Ni2RuY3 (P4/mmm); PBEsol+DMFT; largest lasting moment of a d shell in the paramagnet 0.070 μB; largest instantaneous moment of a d shell 1.453 μB; mass enhancement of the quasiparticles 1.205
stannite-type Ag2S4SnZn; BEEF-vdW; volume 24.1 Å³/atom
PdNiSi2 (P4/mmm); GGA-PBEsol (remark: doubtful: it relaxed to a cell whose proportions differ from the given one's by over 8%); bulk modulus 181 GPa
La2Mn2O3Te2 (I4/mmm); LDA+U; net moment 0.00 μB/atom
AlBiInSb (Pmm2), -2.4% biaxial strain in the (010) plane; r²SCAN; lattice constant a 4.438 Å; lattice constant b 4.652 Å; lattice constant c 6.317 Å; density 6.016 g/cm³; mean distance to the nearest neighbour 2.724 Å; shortest distance from Al to its first shell of neighbours 2.665 Å
Ba2LaTaO6 (R-3), +2.4% biaxial strain in the (10-10) plane; r²SCAN; volume 16.5 Å³/atom
Ir3Zn (Cmmm); HSE; transverse speed of sound in a polycrystal 2.691 km/s; elastic Debye temperature 372.1 K
Sc2SiTe (R-3m); GGA-PBEsol; elastic constant C13 55.46 GPa; elastic constant C33 116.6 GPa; elastic constant C44 59.96 GPa; Poisson's ratio (Hill average) 0.269; longitudinal speed of sound in a polycrystal 5.279 km/s; transverse speed of sound in a polycrystal 2.969 km/s
Sn7C (Pm), +3.6% shear strain between [001] and [010]; DFT-LDA; density of states within about 0.2 eV of the Fermi level 0.244 states/eV per atom; energy relative to the unstrained cell 3.114 meV/atom; shear stress 0.971 GPa
AlBGa4N6 (R3), -1% uniaxial strain along [0001]; GGA-PBEsol; lowest optical phonon at the zone centre (negative if imaginary) 160.5 cm⁻¹; mean electronic relative permittivity 5.566; long-wavelength refractive index (mean over directions) 2.359; birefringence (extraordinary less ordinary index) 0.052
Mn4RuTa (F-43m); MS0; density of states within about 0.2 eV of the Fermi level 0.770 states/eV per atom
B2IrNiSr (I-4m2); MACE-MPA-0 (machine-learned potential); shear modulus (Hill average) 45.74 GPa; Young's modulus (Hill average) 116.8 GPa; elastic constant C11 202.5 GPa; elastic constant C12 38.37 GPa; elastic constant C13 48.18 GPa; elastic constant C33 124.1 GPa